First-principles data

Calculations on Y$_4$CaSe$_5$ [I4/m] with HSE yield a calculated band gap of 0.0 eV. With r²SCAN, we obtain for Mg$_4$YCa$_3$ [P4/mmm] an average Ca Bader charge of 1.20 e, an average Y Bader charge of 0.91 e and an average Mg Bader charge of -1.13 e. Calculations on ZnY$_2$Se$_4$ [Fd-3m] with r2SCAN+rVV10 yield an elastic modulus c$_{11}$ of 89.9 GPa, an elastic modulus c$_{12}$ of 50.2 GPa and an elastic modulus c$_{44}$ of 30.4 GPa. With r²SCAN, we obtain for CoFeSi [P-62m] a mean atomic volume of 11 Å3/atom.